Simulation summary

When PbRhZrLi [F-43m] is calculated with rMS-RPBEl (remark: doubtful: it includes the strain energy of another functional's geometry), the heat of formation is -0.58 eV atom⁻¹. We ran MS2 on Ra2IBr7 [P1] (remark: doubtful: it includes the strain energy of another functional's geometry) and found that its heat of formation is -1.48 eV atom⁻¹. When Ga2FeTa6 [P-62m] is calculated with SevenNet-l3i5 (machine-learned potential), the heat of formation is -0.20 eV atom⁻¹. We ran r2SCAN meta-GGA on Ga3CuAu4La2 [P-4m2] and found that its heat of formation is -0.68 eV atom⁻¹. We ran optPBE-vdW on NiRuSi [P3m1] (remark: doubtful: it includes the strain energy of another functional's geometry) and found that its heat of formation is -0.33 eV atom⁻¹. When AlCuPt2 [I4/mmm] is calculated with DFT-LDA (remark: doubtful: it includes the strain energy of another functional's geometry), the heat of formation is -0.73 eV atom⁻¹. When AlGa2In3P4Sb2 [Cm] is calculated with r2SCAN meta-GGA, the heat of formation is -0.30 eV atom⁻¹. We ran r2SCAN meta-GGA on Co3Ru5 [P3m1] (remark: doubtful) and found that its heat of formation is 0.13 eV atom⁻¹. When Li4CaSc3 [Cmmm] is calculated with PET-OMAD-S (machine-learned potential), the heat of formation is 0.22 eV atom⁻¹. When BaFeSi3 [I4mm] is calculated with HSE06 hybrid DFT (remark: doubtful: it includes the strain energy of another functional's geometry), the heat of formation is 0.17 eV atom⁻¹. When Sc3Ga2InN6 [Amm2] is calculated with PET-OMat-S (machine-learned potential), the heat of formation is -0.94 eV atom⁻¹. When In3Sc2YTe6 [C2/m] is calculated with DFT-LDA, the heat of formation is -0.92 eV atom⁻¹.